Calculations on Cd at the Si position in B20 NiSi (1 of 16 replaced) with MACE-MPA-0 (machine-learned potential) yield a substitution energy E_sub of 1.31 eV.
Calculations on Ta at the Zr position in hexagonal Hf-Zr-Mn compound Hf₆Zr₂Mn (P6̄2m) (1 of 6 replaced) with DFT-HSE06 (remark: doubtful: it includes the strain energy of another functional's geometry) yield a substitution energy E_sub of 0.17 eV.